First-principles data

## vacuum-separated HfO$_2$ (011) slab containing 8 cation planes and constructed from the non-centrosymmetric orthorhombic structure (space group Pca2_1), polar axis c, with 1 × (O added as a peroxide) on each face per 37 Å² cell
r²SCAN+rVV10 results
remark: not checked against measurements; it may have no barrier to the lower form; only metastable
effective coordination number (ECoN) of cation layer 7 from the positive polar face: 6.5
effective coordination number (ECoN) of cation layer 8 from the positive polar face: 5.8

## a free-standing (011) film of 8 cation layers cut from non-polar orthorhombic (Pbcn) Hf0.5Zr0.5O2, indexed on a 4.9 × 5.7 × 5.2 Å cell, Hf and Zr in alternate planes, bare
r²SCAN+rVV10 results
remark: not checked against measurements
layer-resolved ECoN, cation layer 7 from the higher-E$_{vac}$ surface: 5.6
layer-resolved ECoN, cation layer 8 from the higher-E$_{vac}$ surface: 4.5

## vacuum-separated ZrO$_2$ (101) slab containing 8 cation planes and constructed from the non-centrosymmetric orthorhombic structure (space group Pca2_1), polar axis c, with 1 × (O replaced by 2 F) on each face per 37 Å² cell, faces named by its polarization as cut
r²SCAN+rVV10 results
remark: not checked against measurements; the film left that phase as it relaxed, and what it became depends on the search
effective coordination number (ECoN) of cation layer 7 from the positive polar face: 6.4
effective coordination number (ECoN) of cation layer 8 from the positive polar face: 5.8